Compound; Space group; System; Theory; Remark; Result
m-HfO2; -; C substituting for O, in its lowest form at each charge; DD-r²SCAN; "the supercell may bias an open shell's anisotropy; not checked against measurements"; "slope of the formation energy with tensile biaxial strain in the (001) plane (charge +3, Fermi level at the valence band top) -50 meV/%; slope of the formation energy with tensile strain under uniaxial stress along [100] (charge +3, Fermi level at the valence band top) 72 meV/%"
InGaZnO4; P2/m, #10; Cr substituting for Ga, with its cations ordered, in its lowest form at each charge; DD-r²SCAN; "the supercell may bias an open shell's anisotropy; not checked against measurements"; "slope of the formation energy with tensile biaxial strain in the (001) plane (charge +2, Fermi level at the valence band top) 102 meV/%; slope of the formation energy with tensile strain under uniaxial stress along [100] (charge +2, Fermi level at the valence band top) 1 meV/%"